Computed values

1. Y3MgAgAu2In2 (#38): r2SCAN meta-GGA color coordinate L* 78, color coordinate a* 2, b* 2, C* 3
2. Pt5GaBi (#123): r2SCAN meta-GGA calculated energy gap including spin-orbit interaction 0.00 eV
3. Li4Sc3SbS8 (R-3m): r2SCAN meta-GGA volume 18.6 Å³/atom
4. Cd2NiF6 (#136): r2SCAN+U conduction-band density-of-states effective mass 0.48 m_e, conduction-band effective DOS at 300 K 8.2e+18 cm⁻³, energy separation to the next conduction band of the same spin 1.54 eV, effective mass (holes) 4.1 m_e, mdh* 3.4 m_e, valence band effective density of states Nv at 300 K 1.5e+20 cm⁻³
5. Ca2MoO5 (#5): GW (G₀W₀@r2SCAN) calculated smallest direct band-gap energy Eg,dir 5.24 eV, Z(VBM) 0.74, renormalisation factor Z at the conduction-band minimum 0.78, calculated energy gap including spin-orbit interaction 5.19 eV, calculated SOC-corrected minimum direct gap 5.23 eV
6. Cr2Se3 (#167): r2SCAN meta-GGA mean Bader atomic volume of chromium 10.8 Å3, mean Bader atomic volume of selenium 26.2 Å3
7. NbNi2Si2 (#139): r2SCAN meta-GGA E_form -0.60 eV/atom
8. Pd3CuZn (Cmcm): r2SCAN meta-GGA electric field gradient (EFG) Vzz at copper nuclei -0.75 ×10²¹ V/m², Cu-site field-gradient asymmetry parameter 0.14, size of the Cu NMR quadrupolar coupling CQ 4.01 MHz, highest Cu NQR frequency 2.01 MHz, electric field gradient (EFG) Vzz at zinc nuclei -0.29 ×10²¹ V/m², Zn-site field-gradient asymmetry parameter 0.60
9. SrPt2Si (#180): r2SCAN meta-GGA density of states at the Fermi energy 0.35 per eV per atom
10. Ba3Sr3Au4 (Amm2): r2SCAN meta-GGA color coordinate L* 85, color coordinate a* -4, b* 7, C* 8
11. Y2Ru2B2C (C2/m): r2SCAN meta-GGA stiffness coefficient c46 3.1 GPa
12. Cs3Pb2F9 (P-3m1): r2SCAN meta-GGA E_form -2.58 eV/atom
13. Sc2Pd9Bi (#123): r2SCAN meta-GGA E_form -0.67 eV/atom
14. LiCr2PaO8 (#119): r2SCAN meta-GGA magnetic moment 0.00 μ_B/atom
15. Ba2AgSb (#225): r2SCAN+rVV10 E_form -0.86 eV/atom
16. glaserite-type Rb3Lu(PO4)2: r2SCAN meta-GGA energy offset between the first and second valence bands 0.00 eV
17. LaAg4Al2 (#139): r2SCAN meta-GGA mean Bader charge on lanthanum atoms 1.53 e, mean Bader charge on silver atoms -0.71 e, mean Bader charge on aluminum atoms 0.65 e
18. Ti2Co4GaGe (#166): r2SCAN meta-GGA calculated band gap Eg 0.00 eV
19. RhAu2Bi8 (#12): r2SCAN+rVV10 mean Bader charge on rhodium atoms -0.54 e, mean Bader charge on gold atoms -0.54 e, mean Bader charge on bismuth atoms 0.20 e
20. LaPdAl6 (#123): r2SCAN meta-GGA average interband ε₂ between 800 and 2500 nm 34
21. NiPt5 (P-62m): r2SCAN meta-GGA electric field gradient (EFG) Vzz at nickel nuclei 2.95 ×10²¹ V/m², Ni-site field-gradient asymmetry parameter 0.00, size of the Ni NMR quadrupolar coupling CQ 11.6 MHz, highest Ni NQR frequency 5.78 MHz
22. La2Pd3Sn2 (#12): r2SCAN meta-GGA real part of the dielectric function at 633 nm -1.7, ε″(633 nm) 18
23. Cs4CaMg3F12 (#166): r2SCAN meta-GGA bulk modulus B0 51 GPa
24. EuPtGe (#198): r2SCAN meta-GGA unscreened Drude plasma frequency ħω_p 2.23 eV, lowest plasmon energy 12.79 eV, solar absorptance of an opaque sample 49 %, T_lum (film thickness 10 nm) 27 %, average interband ε₂ between 800 and 2500 nm 28